Formula  Case  Functional  Remark  Onset energy of the oxygen K-edge NEXAFS spectrum at the 0.25 Mb level [eV]  Center of mass of the O K-edge XAS spectrum between 528 and 548 eV [eV]  Energy of the 1st of 2 peaks in the oxygen K-edge X-ray absorption spectrum [eV]  O K-edge absorption peak energy (2nd of 2 peaks) [eV]
a-InGaZnO₄ obtained at a quenching rate of 3 K ps⁻¹  O atom (neighbours Zn at 1.95 Å (which has 4 O), Ga at 1.97 Å (4 O), Zn at 2.02 Å (4 O), Zn at 2.18 Å (5 O)), defect-free, quenched sample 2, 1 eV broadening, energy scale calibrated to ZnO's measured peak  r2SCAN with half a core hole  such values missed their lab check; a learned potential made the glass  532.09  538.60  535.1  537.9